Computed values

H adatom on Al/Ni-terminated NiAl(110) with 7.5 CH₃ per nm² preadsorbed, supercell area of 0.94 nm² by rev-vdW-DF2 (remark: the layer rearranges into a lower form than its reference) -> nearest-neighbour H_ads–Ni_surf distance 1.70 Å, nearest-neighbour H_ads–Al_surf distance 2.00 Å